Computed values

transition-state theory on optB88-vdW//r2SCAN+rVV10 (no better than guessing on published processes) run on bare Cu(111) versus AlN(0001), with NH2 on three in four of the top Al atoms and NH3 on the rest, initial uptake of (cyclopentadienyl)tris(dimethylamido)hafnium with no inhibitor, precursor at 10 Pa (remark: r2SCAN+rVV10 missed its lab check on sticking probabilities; first steps on ideal surfaces, not a film's selectivity; this approach missed its lab check on selectivity; uptake on AlN may be too high; uptake on Cu(111) may be too high) finished: log10 of the uptake rate on Cu(111) over that on AlN (150 °C) = 22.3, log10 of the uptake rate on Cu(111) over that on AlN (250 °C) = 18.9, log10 of the uptake rate on Cu(111) over that on AlN (350 °C) = 16.2